Calculated properties

According to HSE, Ta_Hf–N_O in monoclinic hafnium(IV) oxide (remark: N_O–Ta_Hf(+6) has rearranged away from the named sites; N_O–Ta_Hf(+6) may not be converged; N_O(+5) may not be converged) has a binding energy Eb (isolated defects minus complex) for (N_O–Ta_Hf)⁺⁶ formed from N_O⁺⁵ + Ta_Hf⁺¹ of -1.27 eV.